Measurements on OsAl (Pm-3m) find a density of 13.288 g/cm³ (X-ray). Within r2SCAN, CsCl-type OsAl is found to have a modulus of rigidity of 133 GPa, an elastic modulus of 340 GPa, a ν of 0.28, a ρ_calc of 13.4 g/cc, a bulk modulus of 257 GPa and an elastic anisotropy index Aᵁ of 0.33.